{"compound": "monoclinic hafnium dioxide", "system": "Zr_{Hf}-Si_{Hf} pair, charge +1, spin 1/2, about C1 symmetry, nucleus: Hf with 7 O at 2.02 to 2.39 Å, 2.07 Å from the atom with the most spin", "method": "r2SCAN on HSE06 geometries", "net spin on the atom (in its Voronoi cell) [electrons]": -0.013}
{"compound": "4H-carborundum", "system": "Cl_{C}-B_{Si} pair, 4H polytype, charge -1, spin 1/2, on the hexagonal site of C and the quasi-cubic site of Si, about C1 symmetry, nucleus: Si with 4 C at 1.88 to 1.90 Å, 2.67 Å from the atom with the most spin", "method": "DD-PBE0 on HSE06 geometries", "net spin on the atom (in its Voronoi cell) [electrons]": 0.060}